First-principles data

Task: estimate the DFT-PBEsol result for LuTlS₂ (space group No. 166) (remark: without LO-TO splitting).
Answer: maximum zone-center phonon frequency (no LO-TO splitting) 277 cm-1

Q: What does DFT-PBEsol give for AcSCl (space group F-43m) (+1% biaxial strain in the (111) plane, other dimensions held) (remark: without LO-TO splitting)?
A: The maximum zone-center phonon frequency (no LO-TO splitting) is 216 cm-1.

Task: estimate the DFT-PBEsol result for MgNa₂SnSSe₃ (space group No. 8) (in the unit cell of MgAg₂SnSSe₃) (remark: without LO-TO splitting).
Answer: maximum zone-center phonon frequency (no LO-TO splitting) 350 cm-1

Q: What does DFT-r2SCAN give for BeO (space group No. 223) (remark: without LO-TO splitting)?
A: The maximum zone-center phonon frequency (no LO-TO splitting) is 1025 cm-1.
In experiments on BeO (bromellite, P63mc), the highest zone-centre phonon is 1097 cm⁻¹ (Raman).

Task: estimate the DFT-PBEsol result for Mn3V2O8 (space group P-1) (on the lattice of Zn3V2O8) (remark: without LO-TO splitting).
Answer: maximum zone-center phonon frequency (no LO-TO splitting) 815 cm-1

Task: estimate the MACE-MPA-0+D3(BJ) (machine-learned potential) result for LuGeNO2 (space group Imma) (on the lattice of LaGeNO2) (remark: without LO-TO splitting).
Answer: maximum zone-center phonon frequency (no LO-TO splitting) 598 cm-1

Task: estimate the PET-OMat-S (machine-learned potential) result for TiAuAg₂ (space group No. 139) (remark: without LO-TO splitting).
Answer: maximum zone-center phonon frequency (no LO-TO splitting) 210 cm-1

Task: estimate the DFT-HSE06 result for Al₇As₂Sb₅ (space group No. 160) (uniaxial [11-20] strain of +1%) (remark: without LO-TO splitting).
Answer: maximum zone-center phonon frequency (no LO-TO splitting) 369 cm-1

Task: estimate the PET-OMat-S (machine-learned potential) result for YbWO4 (space group Cmmm) (remark: without LO-TO splitting).
Answer: maximum zone-center phonon frequency (no LO-TO splitting) 785 cm-1

Task: estimate the DFT-PBEsol result for MoNi (space group No. 51) (remark: without LO-TO splitting).
Answer: maximum zone-center phonon frequency (no LO-TO splitting) 258 cm-1

Q: What does PET-MAD-S 1.6 (machine-learned potential) give for SrAu (space group R-3m) (remark: without LO-TO splitting)?
A: The maximum zone-center phonon frequency (no LO-TO splitting) is 139 cm-1.

Q: What does DFT-PBEsol give for K₂RbBiF₆ (space group No. 146) ((11-20) in-plane biaxial strain of +3%, no out-of-plane cell relaxation) (remark: without LO-TO splitting)?
A: The maximum zone-center phonon frequency (no LO-TO splitting) is 405 cm-1.

Q: What does DFT-PBEsol give for NbTiRuC (space group No. 187) (remark: without LO-TO splitting)?
A: The maximum zone-center phonon frequency (no LO-TO splitting) is 645 cm-1.

Q: What does r2SCAN+D3(BJ) give for Ti₂SSeTe₂ (space group No. 6) (in the unit cell of Hf₂SSeTe₂) (remark: without LO-TO splitting)?
A: The maximum zone-center phonon frequency (no LO-TO splitting) is 301 cm-1.

Q: What does DFT-r2SCAN give for CsScS2 (space group C2/c) (remark: without LO-TO splitting)?
A: The maximum zone-center phonon frequency (no LO-TO splitting) is 423 cm-1.

Task: estimate the r2SCAN+rVV10 result for ZrPt₂S₂Te₄ (space group No. 156) ((0001) in-plane biaxial strain of +2.25%, no out-of-plane cell relaxation) (remark: without LO-TO splitting).
Answer: maximum zone-center phonon frequency (no LO-TO splitting) 286 cm-1